Computed values

* pyrochlore Y2Ge2O7 (Fd-3m): DFT-r2SCAN net magnetization 0.00 μB/atom
* LiCu2O2 (Pnma, #62): DFT-r2SCAN net magnetization 0.00 μB/atom
* Tl2Ti2O5 (C2/m, #12): DFT-r2SCAN net magnetization 0.00 μB/atom
* NaCd2In6 (P42/mnm, #136): r²SCAN+rVV10 net magnetization 0.00 μB/atom
* CoTi2Se4 (C2/m, #12): DFT-r2SCAN net magnetization 0.00 μB/atom
* K4ZrS4 (P42/nmc, #137): r²SCAN+rVV10 net magnetization 0.00 μB/atom
* TiSn2O4 (P42/mbc, #135): DFT-HSE06 net magnetization 0.00 μB/atom
* LiSrPd2As2 (P-3m1, #164): DFT-r2SCAN net magnetization 0.00 μB/atom
* TlNbF6 (R-3, #148): r²SCAN+rVV10 net magnetization 0.00 μB/atom
* InSn2Br5 (I4/mcm, #140): r²SCAN+rVV10 net magnetization 0.00 μB/atom
* Zn2Sn2Sb3P (C2): r²SCAN+rVV10 net magnetization 0.00 μB/atom
* CaYCu4Si4 (P4/mmm, #123): DFT-PBEsol net magnetization 0.00 μB/atom
* A15 Mo3Ir: revTPSS net magnetization 0.00 μB/atom
* trigonal GeSb4Te7: DFT-r2SCAN net magnetization 0.00 μB/atom
* MnCo3Si4 (R3, #146): DFT-r2SCAN net magnetization 0.25 μB/atom
* BaSrLaBiO6 (P-1, #2): DFT-HSE06 net magnetization 0.00 μB/atom
* ZrSiPo (P4/nmm, #129): DFT-r2SCAN net magnetization 0.00 μB/atom
* Ca16ON8F7 (P-1, #2): DFT-HSE06 (remark: the magnetic order is undecided) net magnetization 0.03 μB/atom
* Y3AlO6 (Cmc21): r²SCAN+rVV10 net magnetization 0.00 μB/atom
* Mg2HgF6 (P42/mnm, #136): r²SCAN+rVV10 net magnetization 0.00 μB/atom
* Ra4GeSiSe8 (Pmc21): r²SCAN+rVV10 net magnetization 0.00 μB/atom
* MgAgAs-type ScAuSn: DFT-HSE06 net magnetization 0.00 μB/atom
* Ra3Sc4O9 (R-3m, #166): DFT-r2SCAN net magnetization 0.00 μB/atom
* La3CrSi6O18 (P312, #149): DFT-r2SCAN (remark: the magnetic order is undecided) net magnetization 0.11 μB/atom
* LiGeSbSe3 (Pmn21, #31): r²SCAN+rVV10 net magnetization 0.00 μB/atom
* Sr2NiGe3 (Fmmm, #69): DFT-r2SCAN net magnetization 0.00 μB/atom
* CaS2O7 (P21/c): DFT-r2SCAN net magnetization 0.00 μB/atom
* ZnBeC8O8N12H20Cl4 (P-1): HSE06+D3 net magnetization 0.00 μB/atom
* Ag16Cu8RuO4(PO4)7 (P1, #1): DFT-r2SCAN net magnetization 0.05 μB/atom
* Zr2GeAsTe2 (P-4m2, #115): optB86b-vdW net magnetization 0.00 μB/atom
* BaHfF6 (Cmme, #67): DFT-r2SCAN net magnetization 0.00 μB/atom
* K4MgBr6 (R-3c): DFT-r2SCAN net magnetization 0.00 μB/atom